Calculated properties

At the DFT (r2SCAN) level, a dilute Cu solute in ZrTaC2 (P63/mmc) shows a heat of solution of Cu of 2.09 eV, a heat of solution of Cu at saturation of 2.09 eV, a change of volume by one atom of Cu of 9.3 Å³ and an excess of the heat at saturation over that from the element of 0.00 eV.
At the DFT (r2SCAN) level, an isolated Cu solute atom in V6CN (P1, no. 1) shows a heat of solution of Cu of 1.85 eV, a heat of solution of Cu at saturation of 1.85 eV, a change of volume by one atom of Cu of -0.2 Å³ and an excess of the heat at saturation over that from the element of 0.00 eV.
According to DFT (r2SCAN), a dilute Cu solute in Ta3NbN4 (P-6m2) has a heat of solution of Cu of 2.56 eV, a heat of solution of Cu at saturation of 2.56 eV, a change of volume by one atom of Cu of -1.9 Å³ and an excess of the heat at saturation over that from the element of 0.00 eV.
At the DFT (r2SCAN) level, a dilute Cu solute in VW4 (I4/mmm) shows a heat of solution of Cu of 1.71 eV, a heat of solution of Cu at saturation of 1.71 eV, a change of volume by one atom of Cu of -2.5 Å³ and an excess of the heat at saturation over that from the element of 0.00 eV.
According to DFT (PBEsol), an isolated Cu solute atom in Cr2B (I4/mcm, no. 140) has a heat of solution of Cu of 1.41 eV, a heat of solution of Cu at saturation of 1.41 eV, a change of volume by one atom of Cu of 0.5 Å³ and an excess of the heat at saturation over that from the element of 0.00 eV.
At the DFT (r2SCAN) level, an isolated Cu solute atom in ordered W0.75Mo0.25 (Fm-3m, no. 225) shows a heat of solution of Cu of 1.39 eV, a heat of solution of Cu at saturation of 1.39 eV, a change of volume by one atom of Cu of -3.1 Å³ and an excess of the heat at saturation over that from the element of 0.00 eV.
According to DFT (r2SCAN), a dilute Cu solute in Hf2N (P-3m1) has a heat of solution of Cu of 2.09 eV, a heat of solution of Cu at saturation of 2.62 eV, a change of volume by one atom of Cu of 11.0 Å³ and an excess of the heat at saturation over that from the element of 0.54 eV.
At the DFT (r2SCAN) level, an isolated Cu solute atom in W5Re24 (I-43m, no. 217) shows a heat of solution of Cu of 0.71 eV, a heat of solution of Cu at saturation of 0.71 eV, a change of volume by one atom of Cu of -1.8 Å³ and an excess of the heat at saturation over that from the element of 0.00 eV.
According to DFT (r2SCAN), a dilute Cu solute in ZrNb3C4 (R-3m) has a heat of solution of Cu of 2.29 eV, a heat of solution of Cu at saturation of 2.29 eV, a change of volume by one atom of Cu of 8.9 Å³ and an excess of the heat at saturation over that from the element of 0.00 eV.
At the DFT (r2SCAN) level, an isolated Cu solute atom in Zr2Ti2WC5 (C2/m, no. 12) shows a heat of solution of Cu of 1.93 eV, a heat of solution of Cu at saturation of 1.93 eV, a change of volume by one atom of Cu of 9.6 Å³ and an excess of the heat at saturation over that from the element of 0.00 eV.
At the DFT (r2SCAN) level, an isolated Cu solute atom in TiTa2 (P4_2/mnm, no. 136) shows a heat of solution of Cu of -0.23 eV, a heat of solution of Cu at saturation of 0.12 eV, a change of volume by one atom of Cu of -3.6 Å³ and an excess of the heat at saturation over that from the element of 0.35 eV.
According to DFT (r2SCAN), an isolated Cu solute atom in TaW2Mo (Immm, no. 71) has a heat of solution of Cu of 1.85 eV, a heat of solution of Cu at saturation of 1.85 eV, a change of volume by one atom of Cu of -2.6 Å³ and an excess of the heat at saturation over that from the element of 0.00 eV.
According to DFT (PBEsol), a dilute Cu solute in Hf2TaWC4 (Pmmn) has a heat of solution of Cu of 2.34 eV, a heat of solution of Cu at saturation of 2.34 eV, a change of volume by one atom of Cu of 9.3 Å³ and an excess of the heat at saturation over that from the element of 0.00 eV.
According to DFT (PBEsol), an isolated Cu solute atom in Ti2CN (R-3m, no. 166) has a heat of solution of Cu of 2.87 eV, a heat of solution of Cu at saturation of 2.87 eV, a change of volume by one atom of Cu of 9.6 Å³ and an excess of the heat at saturation over that from the element of 0.00 eV.
At the DFT (r2SCAN) level, an isolated Cu solute atom in WReOs2 (Cmcm, no. 63) shows a heat of solution of Cu of 0.54 eV, a heat of solution of Cu at saturation of 0.54 eV, a change of volume by one atom of Cu of -1.8 Å³ and an excess of the heat at saturation over that from the element of 0.00 eV.
At the DFT (r2SCAN) level, an isolated Cu solute atom in TaW8 (P-3m1, no. 164) shows a heat of solution of Cu of 1.80 eV, a heat of solution of Cu at saturation of 1.80 eV, a change of volume by one atom of Cu of -2.9 Å³ and an excess of the heat at saturation over that from the element of 0.00 eV.